SevenNet-l3i5 (machine-learned potential) gives monoclinic Cd2TaNbO7 (Cm, no. 8) a bulk modulus B0 of 96 GPa.

PBEsol gives tetragonal HfAuAg (P4/nmm, no. 129) a bulk modulus B0 of 142 GPa.

PET-OMat-S (machine-learned potential) predicts that tetragonal MoPt8 (I4/mmm, no. 139) has a bulk modulus B0 of 247 GPa.

MACE-MPA-0+D3(BJ) (machine-learned potential) predicts that monoclinic Ag4CdHgSi2Se2Te6 (Cm, no. 8) has a bulk modulus B0 of 44 GPa.

PET-OMAD-S (machine-learned potential) gives monoclinic BaYLiSe3 (P2_1/m, no. 11) a bulk modulus B0 of 41 GPa.

PET-MAD-S 1.6 (machine-learned potential) predicts that Cu6Zn5Al (Cmmm) has a bulk modulus B0 of 117 GPa.

PET-OMat-S (machine-learned potential) gives trigonal ScTlGeCl6 (P312, no. 149) a bulk modulus B0 of 16 GPa.

LDA predicts that tetragonal CaMg2CdTe4 (I4/mmm, no. 139) has a bulk modulus B0 of 55 GPa.

PBEsol predicts that monoclinic Ag2HgGeS3Te (Cm, no. 8) has a bulk modulus B0 of 48 GPa.

PET-OMat-S (machine-learned potential) gives monoclinic Ga2Al3N5 (C2/m, no. 12) a bulk modulus B0 of 232 GPa.

HSE06 predicts that monoclinic Y4SnSbSeS (P2/m, no. 10) has a bulk modulus B0 of 69 GPa.

PBEsol predicts that hexagonal Mg2Co3Ga (P6_3/mmc, no. 194) has a bulk modulus B0 of 127 GPa.

MACE-MPA-0+D3(BJ) (machine-learned potential) gives Rb2TeSe2 (Cmc21) a bulk modulus B0 of 18 GPa.

r2SCAN predicts that rhombohedral In2Ga2STe3 (R3m, no. 160) has a bulk modulus B0 of 40 GPa.

PBEsol gives Ta3Nb4Co6 (R-3m) a bulk modulus B0 of 239 GPa.

Stillinger-Weber (force field) gives tetragonal CdHg4Se4Te (I-4m2, no. 119) a bulk modulus B0 of 49 GPa.

PET-OMat-S (machine-learned potential) predicts that orthorhombic Nb2VIr5 (Amm2, no. 38) has a bulk modulus B0 of 273 GPa.

PBEsol gives hexagonal VPdS2 (P-6m2, no. 187) a bulk modulus B0 of 131 GPa.

SevenNet-l3i5 (machine-learned potential) gives tetragonal Ag2InBS4 (I-4, no. 82) a bulk modulus B0 of 65 GPa.

EAM (force field) gives Ta6PdPt (Pm-3) a bulk modulus B0 of 171 GPa.

PBEsol predicts that Pd2AgCu3 (P4/mmm) has a bulk modulus B0 of 167 GPa.

PET-MAD-S 1.6 (machine-learned potential) predicts that tetragonal TiWN (I4_1md, no. 109) has a bulk modulus B0 of 242 GPa.

r2SCAN predicts that Nb3V3C4 (Amm2) has a bulk modulus B0 of 266 GPa.

rVV10 predicts that monoclinic Mo2SeTe3 (Pm, no. 6) has a bulk modulus B0 of 40 GPa.

PET-OMat-S (machine-learned potential) predicts that tetragonal ZrCuGe (P4/nmm, no. 129) has a bulk modulus B0 of 130 GPa.

PET-OMAD-S+D3(BJ) (machine-learned potential) gives In2Te5 (C2/m) a bulk modulus B0 of 33 GPa.

PBEsol predicts that orthorhombic CaZn2AlSn (F222, no. 22) (remark: doubtful: it relaxed to a cell whose proportions differ from the given one's by over 8%) has a bulk modulus B0 of 63 GPa.

PBEsol predicts that orthorhombic K3H2F (Immm, no. 71) has a bulk modulus B0 of 19 GPa.

MACE-MPA-0 (machine-learned potential) predicts that IrCo11 (P-6m2) has a bulk modulus B0 of 209 GPa.

PET-OMat-S (machine-learned potential) predicts that Ti3Rh2NiGaAl2 (Amm2) has a bulk modulus B0 of 147 GPa.

MACE-MPA-0 (machine-learned potential) gives monoclinic CoCu4NiAl6 (P2/m, no. 10) a bulk modulus B0 of 147 GPa.

PBEsol predicts that Sn3Ge5C2 (Imm2) has a bulk modulus B0 of 76 GPa.